First-principles data

| compound | symmetry | system | theory | remark | result |
|---|---|---|---|---|---|
| AlBa2BiO6 | No. 225 | hole transport | r2SCAN with spin–orbit coupling | The undoped crystal's own electrons and holes change the coefficient by 10 μV/K or more up to 10¹⁸ per cm³ at 300 K, up to 10²⁰ at 600 K and up to 10²⁰ at 900 K, and the second set's often at heavier doping and lower temperature too. Those values, of which some even have their sign reversed, hang on the gap, and on giving electrons and holes the same relaxation time. r2SCAN usually makes a gap too narrow. HSE06 gives these bands a gap of 1.24 eV | maximum power factor divided by relaxation time at room temperature 32 ×10¹⁰ W/(m K² s); maximum power factor divided by relaxation time at 600 K 56 ×10¹⁰ W/(m K² s); maximum power factor divided by relaxation time at 900 K 66 ×10¹⁰ W/(m K² s) |
| wurtzite-derived Mg2SbN3 | Cmc21 | N 1s core level, reference: TiN, in space group 225 | DFT (r2SCAN) | - | binding energy with respect to the top of the valence band 395.02 eV; chemical shift of the core level -2.15 eV; initial-state core-level shift -3.01 eV; screening contribution to the core-level shift 0.86 eV |
| Cu2MgSe4Sn | No. 111 | - | r2SCAN with spin–orbit coupling | The undoped crystal's own electrons and holes change the coefficient by 10 μV/K or more up to 10²⁰ per cm³ at 300 K, up to 10²¹ at 600 K and up to 10²¹ at 900 K, and the second set's often at heavier doping and lower temperature too. Those values, of which some even have their sign reversed, hang on the overlap, and on giving electrons and holes the same relaxation time. r2SCAN can close a real gap. HSE06 gives these bands a gap of 0.40 eV | Seebeck coefficient Sa of the undoped material at room temperature 7 μV/K; Seebeck coefficient Sa of the undoped material at 600 K 1 μV/K; Seebeck coefficient Sa of the undoped material at 900 K -4 μV/K; intrinsic c-axis thermopower at room temperature 6 μV/K; intrinsic c-axis thermopower at 600 K -10 μV/K; intrinsic c-axis thermopower at 900 K -27 μV/K |
| Mn2O14P4Si | No. 15 | - | r2SCAN+U | - | Mn a-axis RMS displacement at 298 K 0.087 Å; Mn rms displacement from equilibrium along b, ⟨u_b²⟩^(1/2), at 298 K 0.090 Å; Mn c-axis RMS displacement at 298 K 0.094 Å; Si a-axis RMS displacement at 298 K 0.065 Å; Si rms displacement from equilibrium along b, ⟨u_b²⟩^(1/2), at 298 K 0.079 Å; Si c-axis RMS displacement at 298 K 0.067 Å |
| braunite Mn7O12Si | - | temperature: 600 K | r2SCAN+U | - | phonon frequency below which 50% of the heat is carried for a grain size of 100 nm 58 cm-1; phonon frequency below which 90% of the heat is carried for a grain size of 100 nm 259 cm-1 |
| GaInSe2Te2Zn | No. 1 | - | r2SCAN+rVV10 and r2SCAN | - | highest electromechanical coupling k² in the thickness-shear mode 1.1 %; maximum e31,f 0.17 C/m2; energy harvesting figure of merit in the optimum orientation 0.3 GPa |
| OSSrZn | No. 186 | - | DFT (r2SCAN) | - | max. EO coefficient rij 2.99 pm/V; maximum n³r 23.0 pm/V; maximum n³r/ε with ε along the applied field 2.55 pm/V |
| Se3SrTe | No. 62 | - | r2SCAN+rVV10 | has imaginary modes | softest phonon mode frequency (negative if unstable) -54 cm-1; highest phonon frequency ω_max 215 cm-1; highest LO phonon frequency at Γ 215 cm-1 |
| Cl3Sc | No. 148 | - | r2SCAN+rVV10 | - | per-axis rms displacement of Sc atoms from equilibrium at 0 K 0.052 Å; per-axis rms displacement of Cl atoms from equilibrium at 0 K 0.062 Å |
| As2BaMnO8 | No. 12 | - | r2SCAN+U | without LO-TO splitting | highest-frequency Γ mode without LO–TO splitting 913 cm-1 |
| As2CaMgSr | No. 36 | - | r2SCAN+rVV10 | - | Mg a-axis RMS displacement at 298 K 0.090 Å; Mg rms displacement from equilibrium along b, ⟨u_b²⟩^(1/2), at 298 K 0.098 Å; Mg c-axis RMS displacement at 298 K 0.112 Å; As a-axis RMS displacement at 298 K 0.083 Å; As rms displacement from equilibrium along b, ⟨u_b²⟩^(1/2), at 298 K 0.091 Å; As c-axis RMS displacement at 298 K 0.110 Å |
| B3O9ScSr3 | No. 148 | temperature: 300 K | DFT (r2SCAN) | - | median phonon MFP for thermal transport 14 nm; v_median of heat-carrying phonons 3.1 km s⁻¹; median lifetime of heat-carrying phonons 4.6 ps |
| Ba2Sr(PO4)2 | R-3m | electrons | HSE06 with spin–orbit coupling | - | S (900 K, doping 1e+18 cm⁻³) -749 μV/K; S (900 K, doping 1e+19 cm⁻³) -551 μV/K; S (900 K, doping 1e+20 cm⁻³) -354 μV/K; S (900 K, doping 1e+21 cm⁻³) -170 μV/K |
| Te2O3F2 | P-1 | electrons | r2SCAN with spin–orbit coupling | - | S (900 K, doping 1e+18 cm⁻³) -727 μV/K; S (900 K, doping 1e+19 cm⁻³) -529 μV/K; S (900 K, doping 1e+20 cm⁻³) -333 μV/K; S (900 K, doping 1e+21 cm⁻³) -148 μV/K |
| Au3P11 | No. 8 | temperature: 300 K | DFT (r2SCAN) | - | median group speed of heat-carrying modes in the direction of poorest heat conduction 0.74 km s⁻¹; median phonon lifetime (heat-carrying modes, minimum-κ direction) 1.8 ps |
| BeSe2Zn | No. 31 | temperature: 600 K | DFT (r2SCAN) | - | 100 × F_cubic/F_harmonic at classical thermal displacements 25; percentage share of four-phonon interactions in the scattering of heat-conducting phonons 16; wave-like tunneling share of κL in percent 1 |